DFT results

With r2SCAN+rVV10, we obtain for a freestanding (100)-oriented HfO2 thin film 6 cation layers thick, cut from the ferroelectric orthorhombic Pca2_1 phase (polar axis c, 1×2 cell, bare, doped with 2 Gd for Hf and 1 O vacancy per 51 Å² cell, dopants in the middle layers) (remark: not checked against measurements; the doped film is only metastable) an average effective coordination number of Gd of 5.95, a mean Gd bond distance of 2.255 angstrom, an average Bader charge on the gadolinium atoms of 2.08 e, a shortest Gd–Gd distance of 3.66 angstrom, a shortest Gd–V_O distance of 2.09 angstrom and an average change in host bond vectors far from the dopant sites of 0.12 angstrom.
Calculations on a freestanding (100)-oriented Hf0.5Zr0.5O2 thin film 6 cation layers thick, cut from the ferroelectric orthorhombic Pca2_1 phase (polar axis c, Hf and Zr in alternate planes, 1×2 cell, bare, doped with 2 Gd for Hf and 1 O vacancy per 51 Å² cell, dopants in the middle layers) with r2SCAN+rVV10 (remark: not checked against measurements; the doped film is only metastable) yield an average effective coordination number of Gd of 6.0, a mean Gd bond distance of 2.259 angstrom, an average Bader charge on the gadolinium atoms of 2.08 e, a shortest Gd–Gd distance of 3.68 angstrom, a shortest Gd–V_O distance of 2.06 angstrom and an average change in host bond vectors far from the dopant sites of 0.13 angstrom.